| formula | symmetry | functional | avg. Im ε<sub>inter</sub> for λ from 800 to 2500 nm |
|---|---|---|---|
| CaPdAu<sub>2</sub> | P4/mmm | DFT (r2SCAN) | 36 |
| HfZr<sub>5</sub>In<sub>6</sub> | Immm | DFT (r2SCAN) | 17 |
| SrSc2In9 | P4/mmm | DFT (r2SCAN) | 53 |
| HfNiCuAl | P63mc | DFT (r2SCAN) | 27 |
| Mg<sub>2</sub>TiIr<sub>2</sub> | Cmmm | DFT (r2SCAN) | 21 |
| Ca<sub>5</sub>Zn<sub>2</sub>Bi<sub>5</sub> | C2/m | r2SCAN+rVV10 | 16 |
| TaNbNi<sub>2</sub>B<sub>2</sub> | Amm2 | DFT (r2SCAN) | 35 |
| LiMg2Ag | Fm-3m | DFT (r2SCAN) | 12 |
| La2Rh2Sn3 | C2/m | DFT (r2SCAN) | 34 |
| Li2Pd5Sn | I4/mmm | DFT (r2SCAN) | 44 |
| TiPt2Zn3 | C2/m | DFT (r2SCAN) | 35 |
| Zr<sub>2</sub>AsTe<sub>2</sub> | R-3m | r2SCAN+rVV10 | 9.2 |
| RuIr<sub>2</sub> | I4/mmm | DFT (r2SCAN) | 63 |
| EuRhAl<sub>4</sub>Si<sub>2</sub> | P4/mmm | DFT (r2SCAN) | 31 |
| ScRuAs | P-62m | DFT (r2SCAN) | 13 |
| CaYZnAl | P4mm | DFT (r2SCAN) | 27 |
| PtRhSe4 | P2/m | r2SCAN+rVV10 | 21 |
| La<sub>5</sub>AlTe<sub>4</sub> | I4/m | r2SCAN+rVV10 | 14 |
| LaIrAuAl<sub>5</sub> | Imm2 | DFT (r2SCAN) | 31 |
| Li<sub>4</sub>AmAs<sub>2</sub> | R-3m | DFT (r2SCAN) | 6.1 |
| LiSc<sub>2</sub>SnO | P4/mmm | DFT (r2SCAN) | 12 |
| La<sub>2</sub>Pt<sub>3</sub>AgAs<sub>4</sub> | P-4m2 | DFT (r2SCAN) | 28 |
| La2Pd4SnP3 | P-4m2 | DFT (r2SCAN) | 28 |
| HfCu<sub>2</sub>P<sub>2</sub> | P-3m1 | DFT (r2SCAN) | 20 |
| Mg<sub>6</sub>Cu<sub>2</sub>Al | Immm | DFT (r2SCAN) | 85 |
| EuNiIn<sub>2</sub> | Cmcm | DFT (r2SCAN) | 31 |
| Sc<sub>5</sub>Mg<sub>2</sub>Pt<sub>2</sub>In | P4/mbm | DFT (r2SCAN) | 33 |
| FePd4Cu4 | I4/mmm | DFT (r2SCAN) | 35 |
| TaV<sub>2</sub>Mo<sub>3</sub> | P4/mmm | DFT (r2SCAN) | 33 |
| NbNi<sub>3</sub>Si<sub>2</sub> | C2/m | DFT (r2SCAN) | 36 |
| YMnPt<sub>6</sub> | P4/mmm | DFT (r2SCAN) | 39 |
| YNiAl | P-62m | DFT (r2SCAN) | 29 |